Calculated properties

Calculations on Cu at the (21-31) twin interface of hcp Ru (solute concentration at the boundary of 1 atom/0.93 nm²) with PBEsol (remark: the same calculation in r2SCAN missed its lab check) yield a segregation energy from a substitutional site in bulk Ru (negative if bound) (most stable site) of -0.74 eV. Calculations on tungsten segregated at the Ru(0001)∥TiN(001) coincidence interface (1.01 nm² of interface per solute atom, surface cell ratio 16:11, relative rotation 4.3°, residual TiN strain 3.1% / -0.2%) with r2SCAN (remark: not checked against measurements; an idealized interface, with no sites tried inside the TiN) yield a segregation energy from a substitutional site in bulk Ru (negative if bound) (most stable site) of -0.38 eV.